Computed values

r²SCAN+rVV10 gives a surface Al atom (bonded to 3 O, and to O of the adsorbate; 0.3 Å above the adsorbate-free surface's top heavy atom) beside intact adsorbed MeOH on clean α-Al₂O₃(0001) slab (surface coverage 0.73 nm⁻²) a smallest bond length d(Al–O) of 1.71 Å, a maximum Al–O bond length of 1.72 Å and a surface–adsorbate Al–O bond length of 1.90 Å.